Simulation summary

Zr2MoB6 in P6/mmm by r²SCAN => mean Bader basin volume (Zr) 11.4 Å³, mean Bader basin volume (Mo) 13.1 Å³, mean Bader basin volume (B) 8.6 Å³
K2GaNpO6 in Fm-3m by r2SCAN shifted to the HSE06 gap + spin-orbit coupling => direct absorption at 589 nm 0.00 per μm, efficiency of an ideal solar cell 0.5 μm thick by direct absorption 14.2 %